Simulation summary

formula & symmetry & system & method & remark & result \\
\hline
monoclinic ZrO2 & P21/c & Ga on Zr's site next to Hf on Zr's site, charge 0, spin 1/2, about C1 symmetry, nucleus: Zr with 7 O at 2.05 to 2.29 Å, 2.29 Å from the atom with the most spin & r²SCAN on HSE06 geometries & a lower, rearranged state exists; the isotropic part is numerically unsure by about 3 MHz; the isotropic part lacks core polarization; in a test radical the isotropic part was over 25% off the all-electron value & isotropic ⁹¹Zr hyperfine coupling a 9.05 MHz \\
wurtzite AlN & P63mc & Ca on Al's site next to a vacancy of Al, net spin 1 μB at charge -1 and 2 μB at charge -2, in a metastable form at charge -2 & HISS + one-dimensional multiphonon theory with HSE06 coupling & the pair isn't bound at some charges; such values missed their lab check badly, and real capture can be far faster & direct multiphonon capture cross-section at 300 K (electron capture at charge -1) 7e-17 cm² \\
initially bare amorphous HfO$_{2}$, with O replaced by 2 Cl at 7.5 per nm² & - & recoil ejection of HfCl3 from the surface, whole HfCl$_{3}$ group kicked along the outward surface normal, 3 Hf–Cl bonds to the surface, group's Hf atom 1.39 Å below the topmost atom, 1.19 nm² cell, 0 K & PBEsol on r²SCAN geometries & not checked against measurements; a learned potential made the glass & frozen-atom removal energy (to take neutral HfCl3 far away with every atom frozen) 6.31 eV \\
α-quartz SiO2 & P3221 & C on Si's site next to interstitial H, net spin 0 μB at charge +1 and 1 μB at charge 0, in a metastable form at charge 0 & HISS & one charge is never the lowest (negative U); one vibration describes it poorly; such values missed their lab check & Huang Rhys factor (charge +1, from the geometry of charge 0) 41; effective phonon energy (charge +1, along the +1/0 configuration coordinate) 67 meV; Huang Rhys factor (charge 0, from the geometry of charge +1) 28; effective phonon energy (charge 0, along the +1/0 configuration coordinate) 70 meV; emission width at 0 K (electron capture at charge +1) 0.55 eV; emission width at 0 K (hole capture at charge 0) 0.83 eV \\
HfC (hafnium(IV) carbide) & Fm$\bar{3}$m, no. 225 & Cd$_\text{i}$ migration & r2SCAN & - & Bader charge of Cd (in the lowest state) -0.41 e; magnetic moment of Cd (in the lowest state) 0 μB; relaxation volume (in the lowest state) 23.8 Å³; shortest Cd-C distance (in the lowest state) 2.26 Å; shortest Cd-Hf distance (in the lowest state) 2.56 Å \\
a-In–Ga–Zn–O with cation ratio In:Ga:Zn = 4:1:1 & - & In atom (bonded to 4 O; to 5 O without the defect; 3.33 Å from the defect) at interstitial H (charge -1; as a hydroxyl; nearest metals In at 2.5 Å, In at 2.7 Å, In at 2.8 Å, In at 3.2 Å and In at 3.3 Å) & r2SCAN & not checked against measurements; a learned potential made the glass; metals trap two of the electrons, and in HSE06 such forms are almost never as stable as charge +1; includes a lasting rearrangement of the glass; without the cell's charged background, about 0.2 eV higher per unit of positive charge; with the core hole its sign may differ & initial-state In 1s binding-energy shift (relative to its element's mean in the defect-free film) 0.53 eV; initial-state In 1s binding-energy shift (relative to the same atom without the defect) 0.69 eV \\
reaction Rh(acac)(cod)* → Rh(acac)* + cod* on Rh(211) precovered with 1.1 acac per nm² & - & 1.78 nm² cell, acac: acetylacetonate, cod: 1,5-cyclooctadiene & harmonic transition-state theory on rev-vdW-DF2 & this method missed its lab check on clean surfaces' barriers; the barrier may be far too high, as the path may not begin at the reactant's lowest pose; close to its periodic image, so may depend on the cell's size; DFT didn't follow the whole path; may be too fast, as any rise to the separated fragments isn't counted & log10 of the forward rate constant in s⁻¹ (200 °C) 1.7; log10 of the forward rate constant in s⁻¹ (300 °C) 3.8; log10 of the forward rate constant in s⁻¹ (400 °C) 5.2; log10 of the reaction probability per collision from the gas (300 °C, if the layer doesn't block it) 0.0 \\
clean GaN(10$\bar{1}$0) & - & surface Ga atom (bonded to 3 N, and to C of the adsorbate; 0.1 Å above the adsorbate-free surface's top heavy atom; one of 2 alike) beside reacted AlEt3 (split into C2H5Al (on Ga and N) and 2 × C2H5 (on Ga)), adsorbed at an areal density of 1.01/nm² & HSE06 ΔSCF on r²SCAN+rVV10 geometries & its lab check passed, but had no case like this; other products may be lower & core-level Ga 2p3/2 binding-energy shift (relative to the substrate's own line) -0.02 eV \\
alpha-Al2O3 & R-3c & Hf on Al's site next to N on O's site, charge 0, atom: Hf with 5 O at 1.98 to 2.15 Å and 1 N at 2.01 Å, part of the defect & r2SCAN & - & Bader charge of Hf (ground state) 2.52 e \\
amorphous Ta$_{2}$O$_{5}$ with a surface OH density of 4.7 nm⁻² & - & etch step *Ta + *OH + HI(g) → *Ta-I + H2O(g) (HI turning OH into H2O), r(Ta–O) 1.86, 1.90, 1.93, 1.97, 2.16 and 2.17 Å in the initial state, 1.27 nm² cell & HSE06-D3(BJ)//r²SCAN+rVV10 & not checked against measurements; one patch of a glass that a learned potential made; the surface is metastable, as it has a lower form & adsorption energy before reaction (negative if bound) -0.64 eV; reaction energy (from the separated reactants to the separated products) -0.45 eV; reaction energy (from the separated reactants to the separated products, at the best site found) -0.75 eV; reaction energy (from the separated reactants to the adsorbed products, before desorption) -0.59 eV \\
C diffusion along the Σ5 (310)[001] symmetric tilt grain boundary in fcc Cu & - & - & r2SCAN & this method missed its lab check & energy of the substitutional C above the most stable state of C there 0.88 eV; energy of the interstitial C above the most stable state of C there 0.00 eV \\
W(110)-(2×1)-O (θ = 1/2, 3-fold hollow sites) & - & Zn atom (in C2H5Zn; bonded to C, and to 3 W of the surface) of the adsorbed product of the step ZnEt2 → ZnEt* + Et*, adsorbed at an areal density of 0.88/nm² & r²SCAN ΔSCF on r²SCAN+rVV10 geometries & not checked against measurements; the product may have lower forms & core-level Zn 2p3/2 binding-energy shift (relative to Zn bonded to 2 C in gaseous ZnEt2, after adding the adsorbate-free surface's work function) -1.96 eV; initial-state part of the Zn 2p3/2 shift (relative to Zn bonded to 2 C in gaseous ZnEt2, after adding the adsorbate-free surface's work function) 1.12 eV; final-state (screening) part of the Zn 2p3/2 shift (relative to Zn bonded to 2 C in gaseous ZnEt2, after adding the adsorbate-free surface's work function) -3.08 eV \\
amorphous GaZnO_x (Ga/Zn = 2/1) & - & O atom (bonded to 3 Ga at 1.87 to 1.92 Å) (the higher in coupling of 2 such), pristine structure from quench run 7 & LAK on r²SCAN geometries & such values missed their lab check; a learned potential made the glass & quadrupole coupling C_Q of ¹⁷O 5.51 MHz \\
ordered Hf$_{0.5}$Zr$_{0.5}$O$_{2}$ & Pc, no. 7 & O-site vacancy complexed with an Y dopant on a Zr site, polar orthorhombic phase, Hf and Zr in alternate (001) planes, charge +2, spin 1/2, on the O site with 1 Hf and 2 Zr at a mean 2.11 Å, about C1 symmetry, nucleus: Hf with 7 O at 2.07 to 2.24 Å, 2.11 Å from the atom with the most spin & r²SCAN on HSE06 geometries & the isotropic part lacks core polarization & isotropic ¹⁷⁷Hf hyperfine coupling a -16.0 MHz; axial ¹⁷⁷Hf hyperfine coupling b (A∥ = a + 2b) -0.34 MHz \\
otherwise clean GaAs(110) under +3.0% in-plane strain & - & reaction CH3* + H* → CH4(g) (recombinative desorption) at two bonded surface atoms (Ga-CH3 and As-H), 1.44 nm² surface cell & transition-state theory on RPBE//r²SCAN+rVV10 & r2SCAN+rVV10 missed its lab check on barriers; a higher saddle may lie on the way & log10 of the rate constant of crossing the barrier in s⁻¹ (400 °C) 1.9; log10 of the rate constant of crossing the barrier in s⁻¹ (550 °C) 3.9; log10 of the rate constant of crossing the barrier in s⁻¹ (700 °C) 5.3 \\
AlH3(N(CH3)3) adsorbed on Al/Ni-terminated NiAl(110) precovered with 2.4 dmap per nm² & - & 1.64 nm² cell, dmap: 1-dimethylamino-2-propoxide & rev-vdW-DF2 & the layer has a lower arrangement that the search missed & longest Al-H bond length within the adsorbate 1.86 Å \\